Calculated properties

formula	symmetry	system	functional	remark	isotropic ²⁷Al HFCC [MHz]	b(²⁷Al) = (A<sub>∥</sub> − A<sub>iso</sub>)/2 [MHz]
alpha-Al<sub>2</sub>O<sub>3</sub>	-	V<sub>O</sub>–V<sub>O</sub> complex, charge -1, spin 1/2, about Ci symmetry, nucleus: Al with 5 O at 1.88 to 1.98 Å, 2.86 Å from the atom with the most spin, mean of 2 alike	DD-PBE0 on HSE06 geometries	the isotropic part lacks core polarization	41.5	2.28
wurtzite AlN	P63mc	O on N's site, charge 0, spin 1/2, about Cs symmetry, nucleus: Al with 1 O at 1.85 Å and 3 N at 1.86 to 1.89 Å, 3.21 Å from the atom with the most spin	r2SCAN on HSE06 geometries	this charge is never the stable one; the isotropic part lacks core polarization	24.8	1.53